[PBE0-D3(BJ)//ωB97X-D3(BJ)] the gas-phase ion-pair formation e⁻ + tBuF → CH3CF(CH2)CH3⁺ (rearranged) + H⁻ + e⁻, parent molecule: tert-butyl fluoride (remark: not checked against measurements): 0 K thermochemical limit for the reaction = 10.52 eV